Computed values

At the r²SCAN level, Cs4Sn3PbSb4 (P3m1) (-2.4% biaxial strain in the (10-10) plane, other dimensions held) shows a lowest zone-centre optic mode frequency (negative when imaginary) of 29.70 cm⁻¹.

According to GGA-PBEsol, Zn5SSe4 (R3m) (+1.2% biaxial strain in the (11-20) plane) has a lowest zone-centre optic mode frequency (negative when imaginary) of 38.06 cm⁻¹.